Calculated properties

formula	space group	case	method	remark	result	measured
Ge2 Se3 Sn1	P3m1	-	DFT-PBEsol	-	density ρ 5.986 g/cm3; mean distance to the closest neighbouring atom 2.749 Å; lattice constant a 3.998 Å; cell length c 10.04 Å; average distance from the Se site to the atoms in its nearest-neighbour shell 2.813 Å	-
BN	P63/mmc	-	MACE-MPA-0 (machine-learned potential)	doubtful: it includes the strain energy of another functional's geometry	formation energy per atom -1.3 eV/atom	formation enthalpy = -253.9 kJ/mol (hexagonal, 298 K)
Ge3 Si5 Sn2	R3m	at a pressure of 1 GPa	DFT-PBEsol	-	lattice constant a 3.972 Å; cell length c 50.16 Å; density ρ 4.330 g/cm3; mean distance to the closest neighbouring atom 2.425 Å; shortest Ge–X distance (X in the first shell) 2.386 Å; longest center-to-vertex distance in the Ge coordination polyhedron 2.620 Å	-
PtAuSn8	C222	-2.4% biaxial strain in the (010) plane	DFT-PBE	doubtful	N(E) within ~0.2 eV of EF 0.468 states/eV per atom	-